DFT results

## orthorhombic Tm$_2$CoB$_2$ (Pnma, No. 62)
DFT-PBE results
V/N: 16.1 Å³ per atom